Q: What does PET-MAD-S 1.6 (machine-learned potential) give for the Sr-Ca-Al compound SrCaAl (P4/nmm, no. 129)?
A: The formation energy is -0.12 eV per atom.

Task: estimate the PET-OMat-S (machine-learned potential) result for Ti2Pd2Zn2InAl (P-4m2, no. 115).
Answer: bulk modulus 119 GPa

Task: estimate the PBEsol result for Cu2SiSe3 (Cmc2_1, no. 36) (remark: doubtful).
Answer: mean electronic relative permittivity 11.90 and long-wavelength refractive index (mean over directions) 3.450

Task: estimate the HSE06 result for Lu2Zn2Al4SiGe (Amm2, no. 38) (on the lattice of La2Zn2Al4SiGe).
Answer: density of states within about 0.2 eV of the Fermi level 0.470 states/eV per atom

Q: What does PBEsol give for the gallium aluminum nitride GaAl3N4 (Cm, no. 8) (-1% biaxial strain in the (001) plane)?
A: The energy relative to the unstrained cell is 2.771 meV/atom and the mean in-plane stress, positive in tension is -3.934 GPa.

Q: What does PBEsol give for the zirconium titanium oxide ZrTi5O3 (P31m, no. 157)?
A: The lattice constant a is 5.215 Å, the lattice constant c is 4.805 Å, the density is 5.554 g/cm³ and the mean distance to the nearest neighbour is 2.097 Å.

Task: estimate the PBEsol result for CdHgZn2Te2Se2 (P2, no. 3) (remark: doubtful: the gap is so narrow that the bands may be inverted).
Answer: hole mass (harmonic mean over directions) 0.068 m_e

Q: What does r2SCAN-L give for SiTe (F-43m)?
A: The density of states within about 0.2 eV of the Fermi level is 0.446 states/eV per atom and the mean Fermi velocity is 4.772 10⁵ m/s.

Q: What does r2SCAN give for Ba2CaS3 (Immm) (remark: doubtful)?
A: The mean electron effective mass is 0.44 electron masses.

Task: estimate the PBEsol result for Mg2YZn3 (P4/mmm).
Answer: calculated band gap 0.00 eV

Q: What does SCAN give for the rubidium potassium selenide Rb3KSe2 (P-4m2, no. 115)?
A: The hole mass (harmonic mean over directions) is 2.626 m_e.

Task: estimate the r2SCAN result for Sc3In2YN6 (P2/m).
Answer: formation energy -1.37 eV per atom